DFT results

1. Cd1 Ge1 O6 Si1 Zn1 [No. 146]: PBEsol theoretical smallest direct gap 2.644 eV
2. B2 TiZn [No. 221], -1.6% biaxial strain parallel to (001): PBE volume 15 Å³/atom
3. C1 Ga6 Ti2 [No. 225]: r²SCAN+SOC (remark: doubtful: it includes the strain energy of another functional's geometry) energy of formation 0.3 eV/atom
4. rock-salt SnAs [Fm-3m], +1.2% shear strain between [110] and [001]: CHGNet 0.3.0 (machine-learned potential) energy relative to the unstrained cell 0.013 meV/atom, shear stress 0.013 GPa